crystal & symmetry & case & method & remark & result \\
\hline
MoSi$_2$ (molybdenum disilicide) & I4/mmm & argon displaced off-center from the molybdenum lattice site & RPBE + defect scattering theory & not checked against measurements; only the initial slope, as a whole at.% may add far less; may not be converged with the cell's size & residual resistivity in the dilute limit (averaged over directions) 169 μΩ cm per at.% \\
gaseous Sb(SiH3)3⁺ & - & doublet, cation of: tris(silyl)antimony & ωB97X-D3(BJ) & - & zero-point energy 2.063 eV \\
gas-phase dissociative electron attachment e⁻ + AlPhCl2 → AlCl2 + Ph⁻ & - & - & B2GP-PLYP-D3(BJ)//ωB97X-D3(BJ) & not checked against measurements & thermochemical threshold energy at 0 K 3.01 eV \\
a single Ru adatom on W(110) under 3% of biaxial compression & - & - & RPBE & not checked against measurements & hopping diffusion barrier in the easiest direction 0.843 eV \\
Os (osmium) & P6$_3$/mmc & slip by 1/3[2-1-10] on the (0001) plane & r²SCAN & not checked against measurements & unstable stacking fault energy (relaxed only along the normal) 2021 mJ/m²; fraction of the slip at the energy's maximum (relaxed only along the normal) 0.5; greatest restoring stress (relaxed only along the normal) 30.23 GPa \\
perovskite LaScO3 & - & stress-free, space group Pnma & r2SCAN+rVV10 & not checked against measurements & mean bond length of La 2.518 Å; shortest bond of La 2.380 Å; effective coordination number of La 6.6; largest displacement of La from its ideal site 0.26 Å; mean bond length of Sc 2.098 Å; shortest bond of Sc 2.091 Å \\
Rh(SiH$_3$)(CO)$_3$⁻ + CO channel of dissociative attachment to Rh(SiH$_3$)(CO)$_4$ in the gas phase & - & - & B2GP-PLYP-D3(BJ)//ωB97X-D3(BJ) & not checked against measurements & thermochemical threshold energy at 0 K -0.81 eV \\
ZnTe & F-43m & F on Te's site at the intrinsic stacking fault on (111), charge +1 & PBEsol on r2SCAN geometries & not checked against measurements & segregation energy (on the site nearest the fault plane, negative if bound, from the side of the polar fault on which the guest's energy is lower) 0.000 eV \\